## Nb3WS8 [R-3m]
GFN1-xTB (tight binding) results
remark: doubtful: the cell and its end members may not have kept one structure
alloy formation enthalpy from the R3̄m parent compounds NbS₂ and WS₂: -23.44 meV/atom